First-principles data

[LDA] zinc blende GaN with As on 2.08% of the anion sites, Ga₄₈N₄₇As cell at its equilibrium lattice parameters (remark: not checked against measurements): lattice parameter a = 4.480 Å
[PBEsol on r2SCAN geometries] MoP (No. 187), Li(Mo), element-rich limits at μi = μi(pure element) or where a vacancy formation energy reaches zero, other compounds neglected (remark: not checked against measurements): solution energy of Li under Mo-rich conditions, relative to bulk Li = 1.24 eV, solution energy of Li under P-rich conditions, relative to bulk Li = -0.28 eV